* monoclinic ErTa3O9 [P2_1/m, monoclinic]: DFT-HSE06 (remark: 4f levels left out) calculated direct band gap 5.11 eV